First-principles data

amorphous HfO2 with 6.7 OH per nm², surface Hf atom (bonded to 6 O, and to Cl of the adsorbate; 3.1 Å below the adsorbate-free surface's top heavy atom) beside intact adsorbed GeCl4, coverage 0.84 per nm²
functional: r2SCAN on r2SCAN+rVV10 geometries
remark: one small patch, and a learned potential made the glass; at best metastable, as a reacted form is lower
atoms-in-molecules (AIM) charge on Hf in the ground state: 2.66 e
Bader charge on Hf in the core-hole state, including the charge of the hole: 2.79 e